1. CaLa2Si6 (space group P6/mmm): r²SCAN ⟨q_Bader⟩(Ca) 1.38 e, ⟨q_Bader⟩(La) 1.39 e, ⟨q_Bader⟩(Si) -0.69 e
2. TiNbSi (space group Pnma): r²SCAN ⟨q_Bader⟩(Ti) 1.25 e, ⟨q_Bader⟩(Nb) 0.34 e, ⟨q_Bader⟩(Si) -1.59 e
3. C13H10N4O (space group P-1): r2SCAN+rVV10 ⟨q_Bader⟩(C) 0.36 e, ⟨q_Bader⟩(H) 0.08 e, ⟨q_Bader⟩(O) -1.24 e, ⟨q_Bader⟩(N) -1.07 e
4. Na2BeS2 (space group Ibam): r²SCAN ⟨q_Bader⟩(Na) 0.86 e, ⟨q_Bader⟩(Be) 1.67 e, ⟨q_Bader⟩(S) -1.69 e
5. SrMn(AsO4)2 (space group C2/m): r2SCAN+U ⟨q_Bader⟩(Sr) 1.72 e, ⟨q_Bader⟩(Mn) 2.10 e, ⟨q_Bader⟩(As) 2.83 e, ⟨q_Bader⟩(O) -1.19 e
6. RbNa2AlF6 (space group P2_1/c): r²SCAN ⟨q_Bader⟩(Rb) 0.91 e, ⟨q_Bader⟩(Na) 0.91 e, ⟨q_Bader⟩(Al) 2.63 e, ⟨q_Bader⟩(F) -0.89 e
7. MgV4Ir5 (space group P4/mmm): r²SCAN ⟨q_Bader⟩(Mg) 1.59 e, ⟨q_Bader⟩(V) 1.26 e, ⟨q_Bader⟩(Ir) -1.33 e
8. Li2Cd2O3 (space group C2/m): r²SCAN ⟨q_Bader⟩(Li) 0.88 e, ⟨q_Bader⟩(Cd) 1.18 e, ⟨q_Bader⟩(O) -1.37 e
9. Cu3Ag (space group I4/mmm): r²SCAN ⟨q_Bader⟩(Cu) 0.06 e, ⟨q_Bader⟩(Ag) -0.19 e
10. TiMnRh2 (space group P4/mmm): r²SCAN ⟨q_Bader⟩(Ti) 1.53 e, ⟨q_Bader⟩(Mn) 0.76 e, ⟨q_Bader⟩(Rh) -1.14 e
11. Na2PdRh2Se6 (space group C2/m): r²SCAN ⟨q_Bader⟩(Na) 0.86 e, ⟨q_Bader⟩(Pd) 0.34 e, ⟨q_Bader⟩(Rh) 0.38 e, ⟨q_Bader⟩(Se) -0.47 e
12. Sr3Rh3P2 (space group Pnma): r²SCAN ⟨q_Bader⟩(Sr) 1.30 e, ⟨q_Bader⟩(Rh) -0.82 e, ⟨q_Bader⟩(P) -0.71 e